Calculated properties

compound  space group  system  theory  remark  surface energy per unit area [J m-2]
wurtzite GaN(10-10) surface  P63mc  5.5 Å thick film  Tersoff (force field)  -  1.88
Mg2CdZnO4  P3m1  (11-20) surface, 6.6 Å film  PBE+D3  doubtful: it includes the strain energy of another functional's geometry  1.40